Computed values

formula, symmetry, theory, volume per atom [Å3/atom]
Zr3InN, "Pm-3m, #221", GGA-PBEsol, 17.8
CaLaMnNbO6, "Pc, #7", r2SCAN+U, 12.8